According to DFT (r2SCAN), ruthenium monosilicide (RuSi) (space group #221) (equitriaxial tensile stress state) (remark: not checked against measurements; in r2SCAN an instability sets in before the peak) has an ideal hydrostatic tensile strength (first maximum of the true stress) of 41.4 GPa, a mean linear engineering strain at peak stress of 14 % and a ratio of theoretical strength to triaxial modulus 3B of 0.050.